compound, symmetry, method, result
TiMo5, Cmmm, r2SCAN, imaginary part of the interband dielectric function at 0.5 eV 69; imaginary part of the interband dielectric function at 0.75 eV 47; imaginary part of the interband dielectric function at 1 eV 39; imaginary part of the interband dielectric function at 1.25 eV 39; imaginary part of the interband dielectric function at 1.5 eV 32; imaginary part of the interband dielectric function at 2 eV 29
CaHfZnSb₃, No. 11, r2SCAN+rVV10, volume per atom 26.2 A^3/atom
Er₂O₂(CN₂), No. 164, r2SCAN, distance between the nearest carbon and nitrogen atoms 1.23 Å; distance between the nearest erbium and oxygen atoms 2.19 Å
Rb₃ScBi₂, No. 72, r2SCAN shifted to the HSE06 gap + spin-orbit coupling, na(589 nm) 3.05; refractive index nb at 589 nm 2.89; real part of the refractive index for E ∥ c at 589 nm 2.69
UO₂(H₂PO₂)₂·H₂O, No. 14, r2SCAN+rVV10 shifted to the HSE06 gap, refractive index in the long-wavelength limit 1.69; ε∞ 2.84; 589 nm refractive index 1.71; long-wavelength Δn 0.098; birefringence at 589 nm 0.096; Abbe number 39
RbK₂HgF₆, No. 14, r2SCAN, maximum local spin magnetic moment μ_spin within a sphere 0.34 μ_B; energy of the lowest competing magnetic order relative to the lowest altermagnetic order -0.7 meV per magnetic atom
Y₂N, No. 166, r2SCAN+rVV10, R at λ = 450 nm 22 %; R at λ = 550 nm 39 %; R at λ = 633 nm 46 %; R at λ = 650 nm 47 %
Fr₂NpBr₆, No. 225, r2SCAN+U, total magnetic moment per atom 0.00 Bohr magnetons per atom